DFT results

Q: What does transition-state theory on optB88-vdW//r2SCAN+rVV10 (no better than guessing on published processes) give for the initial uptake of bis(tert-butylimido)bis(dimethylamido)molybdenum after the inhibitor pyridine (100 Pa; a full layer wherever it stays) on clean Mo(110) vs. a-Si₃N₄ bearing 4.3 NH₂/nm² and 4.3 NH/nm² (precursor at 10 Pa) (remark: r2SCAN+rVV10 missed its lab check on sticking probabilities; first steps on ideal surfaces, not a film's selectivity; one patch of a glass that a learned potential made; the slab has a lower form; this approach missed its lab check on selectivity; uptake on Mo(110) may be too low)?
A: The log10[uptake rate on Mo(110) / uptake rate on Si₃N₄] at 150 °C is -49.8, the log10[uptake rate on Mo(110) / uptake rate on Si₃N₄] at 250 °C is -40.7 and the log10[uptake rate on Mo(110) / uptake rate on Si₃N₄] at 350 °C is -34.5.